Calculated properties

Compound  Space group  Method  Result  measured
O8 Ti1 V2 W1  Pm, No. 6  PW91  density of states within about 0.4 eV of the Fermi energy 0.374 states/eV per atom; spin polarization ratio near the Fermi energy 73.10 %; highest spin magnetic moment among all atomic sites 1.547 Bohr magnetons  -
cubic BaZrO3  Pm-3m, No. 221  LDA  calculated energy gap 3.18 eV  band gap 5.3 eV (cubic perovskite)